[r2SCAN+rVV10] clean Ge(100)-p(2×2) with buckled dimers, Cl atom (in Cl2P; bonded to P; one of 2 alike) of reacted PCl3 (split into Cl2P (on Ge) and Cl (on Ge)), adsorbate coverage of 0.78 per nm² (remark: other products may be lower): Cl-P bond distance = 2.09 Å, height z (z = 0 at the top heavy atom of the adsorbate-free surface) = 1.2 Å